[rev-vdW-DF2//ωB97M-V] the gas-phase reaction SiH3OC(CF3)(CHC(CF3)(O)) → SiHOC(CF3)(CHC(CF3)(O)) + H2 (remark: the same calculation in ωB97M-V missed its lab check on main-group barriers): activation enthalpy at 298 K (one step) = 221.6 kJ/mol
[r²SCAN+rVV10] clean Si(001)-2×1, band of the symmetric Si-Cl stretch of Cl bonded to Si (mixed with the skeletal bend at SiH bonded to C and two Cl; one mode per cell) at the reacting site after the step SiH2Cl2(g) → SiHCl2* + H* (at the two atoms of one dimer (bare Si and bare C)), 2.4 nm² cell (remark: the product may have lower forms): harmonic wavenumber = 506 cm-1, harmonic wavenumber with D in place of H = 496 cm-1
[TASK on r²SCAN+rVV10 geometries] 2H-MoSe2:Nb (P63/mmc, 12.5% Mo-site substitution, [Nb] = 2.0×10²¹ cm⁻³), layered bulk, neutral dopants in a periodic supercell, undoped r2SCAN+rVV10 lattice parameters, without SOC (remark: not checked against measurements; the sampled k-points may miss some valleys): Fermi level below the valence band edge (undoped host with as many holes in jellium) = 0.479 eV
[rev-vdW-DF2//PBE0-D3(BJ)] gas-phase reaction Nb((CH3)3CN)(N(CH3)2)3 → Nb((CH3)3CN)(CH3NCH2)(N(CH3)2) + HN(CH3)2 (remark: not checked against measurements): reaction enthalpy at 298 K = 220.4 kJ/mol
[PBE0-D3(BJ)//ωB97X-D3(BJ)] gaseous RuF2Cl2⁺, doublet, cation of: dichlorodifluororuthenium: electronic energy of the quartet relative to the doublet = 0.08 eV
[ωB97M-V/SMD//B3LYP-D4] the aqueous oxidation of the Ge-Si bond of Ge(SiH3)(OH)2-SiH3 (a cluster model of SiGe) by H2O2, 3 further explicit waters, etchant at 1 mol/L, an alternative to the lowest path found, multistep oxidation (remark: this method missed its lab check; ωB97M-V's barriers for Ge and SiGe are far above those from measured etch rates): Gibbs energy barrier at 25 °C (largest rise from the reactants or any minimum reached first) = 92.1 kJ/mol
[HSE06 on r²SCAN geometries] a-InGaZnO4 (cooling rate 270 K/ps), Zn atom (bonded to 4 O at 1.87 to 2.14 Å), pristine, quenched model 5 (remark: such values missed their lab check; a learned potential made the glass): quadrupole coupling C_Q of ⁶⁷Zn = 30.7 MHz
[RPBE on rescaled PBEsol geometries] cubic Mo in #229, step edge parallel to [001] between (110) terraces, vicinal model: unreconstructed (310), single-height steps, terrace width = 4.4 Å (remark: such dipoles came out smaller than the few measured ones): step dipole moment per period (positive if it lowers the work function) = 0.289 D
[B3LYP-D4/C-PCM] Sn silicate Sn-O scission by H2O2(aq) (cluster model Sn(OH)3-OSi(OH)3, no O-O scission), 1 M etchant, 3 more waters treated explicitly, bond from the metal to the incoming group forms first (remark: this method missed its lab check; the metal has fewer neighbors than in many solids, so may react far more easily than its film; the metal may hold too few waters; ωB97M-V's barriers on metals are below measured ones; forms with a further bridge, which can be much lower, were left out): Gibbs energy rise at 25 °C (between the two points that set ωB97M-V's barrier) = 43.2 kJ/mol
[DD-r²SCAN] monoclinic HfO2 in #14, Hf(i), total magnetic moment 0 μB for q = +2 and 1 μB for q = +1 (remark: a lower electronic state was found; such barriers missed their lab check, and real ones can be far lower): Marcus capture barrier (electron capture at charge +2) = 0.31 eV
[PBEsol + transition-state theory with r²SCAN vibrations] tetragonal Os2Al3 in #139, no deviation from stoichiometry (remark: the same calculation in r2SCAN missed its lab check on diffusion in compounds; a lower path may exist; uses lower magnetic states in which it wasn't relaxed): Arrhenius activation energy at 300 °C of the net-transport (not tracer) diffusivity of Os (along c) = 5.82 eV, log10 of the net-transport (not tracer) diffusivity of Os in cm²/s at 100 °C (along c) = -78.9, log10 of the net-transport (not tracer) diffusivity of Os in cm²/s at 300 °C (along c) = -51.7, log10 of the net-transport (not tracer) diffusivity of Os in cm²/s at 400 °C (along c) = -44.1
[r²SCAN+rVV10] TiN (100), bare, reaction [C2H3O2]* + Mo(C6H6)2 → [C2H3O2]Mo(C6H6)* + C6H6 at a full inhibitor layer of acetic acid (bound by AcOH → C2H3O2* + ½ H2; 5.6 per nm²), less one molecule per cell,, A = 1.78 nm² per cell (remark: not checked against measurements; a structure isn't fully relaxed; its electronic state is in doubt): reaction energy (from the separated reactants to the adsorbed products) = -1.12 eV
[RPBE//r²SCAN+rVV10] otherwise H-covered 4H-SiC(000-1) with bilayer steps, reaction SiH2(g) + CH3* → CH2(SiH3)* (insertion in a surface bond) at a surface Si atom at a step's edge, a neighbouring Si bears H, 2.62 nm² cell (remark: not checked against measurements): activation barrier (from the adsorbed state) = 0.94 eV, reverse barrier = 2.82 eV
[PBE0-D3(BJ)//ωB97X-D3(BJ)] AlI2 → AlI + I (gas phase) (remark: not checked against measurements): bond dissociation energy at 0 K = 1.84 eV
[r²SCAN + Boltzmann transport with electron-phonon scattering] CrB-type CaSi in #63, with b the longest axis and c the shortest (remark: this method missed its lab check on Hall coefficients for a constant mean free path; so anisotropic that a polycrystal's value can lie far from the mean): ordinary weak-field Hall coefficient at 295 K (negative if electron-like) (field along a) = -13.0 ×10⁻¹⁰ m³/C, ordinary weak-field Hall coefficient at 295 K (negative if electron-like) (field along b) = 12.6 ×10⁻¹⁰ m³/C, ordinary weak-field Hall coefficient at 295 K (negative if electron-like) (field along c) = 0.170 ×10⁻¹⁰ m³/C, ordinary weak-field Hall coefficient at 295 K (negative if electron-like) (averaged over directions) = -0.081 ×10⁻¹⁰ m³/C
[r2SCAN meta-GGA] amorphous phase of In-Ga-Zn-O with 2:3:1 cation stoichiometry, O atom (bonded to 2 In and 1 Ga; to 3 In and 1 Ga without the defect; 2.19 Å from the defect) at an O vacancy holding one H (charge +1; as H on metal; the missing O was bonded to 1 In and 2 Ga; nearest metals Ga at 2.0 Å, In at 2.0 Å, Ga at 2.4 Å, Ga at 3.5 Å and Zn at 3.5 Å) (remark: such values missed their lab check; a learned potential made the glass; the sign means little, as η is near 1): quadrupole coupling C_Q of ¹⁷O = 4.34 MHz, field-gradient asymmetry η = 0.99
[ωB97M-V/SMD//B3LYP-D4 with no outer waters] aqueous species TiOF(H2O)4⁺, distorted octahedral, S = 0: Wiberg bond order from Ti to F = 0.71, Wiberg bond order from Ti to oxo = 2.00, lowest Wiberg bond order from Ti to water = 0.16, highest Wiberg bond order from Ti to water = 0.36
[LAK on r²SCAN geometries] amorphous In-Ga-Zn oxide (In:Ga:Zn = 2:1:1), Ga atom (bonded to 4 O; 2.93 Å from the defect) at interstitial H (charge -1; as H on metal; nearest metals Ga at 1.6 Å, In at 2.1 Å, Ga at 2.9 Å, Ga at 3.3 Å and Ga at 3.7 Å) (remark: such values missed their lab check; a learned potential made the glass; usually not the lowest form at this charge; includes a lasting rearrangement of the glass): quadrupole coupling C_Q of ⁷¹Ga = -25.6 MHz
[CCSD(T)//ωB97X-D3(BJ)] gas-phase ion-pair formation e⁻ + InH(NEtMe) → InH⁻ + NEtMe⁺ (rearranged) + e⁻ (remark: not checked against measurements): thermochemical threshold energy at 0 K = 6.03 eV
[r2SCAN meta-GGA] GaAs in F-43m, recoiling As atom, bonded to 4 Ga, 144-atom cell at 0 K, kicked along [1 0.08 0.09], 55° from pointing at a bonded neighbour, on a line that passes 1.5 Å from the Ga atom 4.5 Å ahead, one trajectory after a recoil of 14.3 eV (remark: not checked against measurements): potential energy over the perfect crystal's (at the trajectory's highest frame) = 12.39 eV
[LAK on r²SCAN geometries] Si3Ge:P (host space group P-4m2, [P] = 1.9×10²⁰ cm⁻³, 1.56% of Ge sites), ordered alloy, periodic dopants in charge state q = 0, undoped lattice parameters from r2SCAN, w/o SOC (remark: not checked against measurements): energy of the conduction valley at 0.33 of the way from Γ to Z relative to the band edge (undoped host) = 0.156 eV, change on doping in the energy of the conduction valley at 0.33 of the way from Γ to Z relative to the band edge = 0.010 eV
[RPBE + dilute-defect thermodynamics] cubic ScAl in #221, V(Sc) (remark: the same calculation in r2SCAN missed its lab check on diffusion in compounds): effective (Arrhenius) formation energy at 300 °C (stoichiometric crystal) = 0.63 eV, effective (Arrhenius) formation energy at 300 °C (0.2 at.% excess Al) = 0.11 eV, effective (Arrhenius) formation energy at 300 °C (0.2 at.% excess Sc) = 0.98 eV
[PBE0-D3(BJ)//ωB97X-D3(BJ)] the gas-phase dissociative electron attachment e⁻ + GeCl2(OtBu) → GeCl2 + OtBu⁻ (remark: not checked against measurements): thermochemical threshold energy at 0 K = 0.07 eV
[r²SCAN with semicore states] amorphous In-Ga-Zn oxide (In:Ga:Zn = 1:3:2), Ga atom (bonded to 4 O at 1.81 to 1.91 Å) (the higher in coupling of 2 such), defect-free, quenched sample 5 (remark: such values missed their lab check; a learned potential made the glass; the sign means little, as η is near 1): quadrupole coupling C_Q of ⁷¹Ga = 14.1 MHz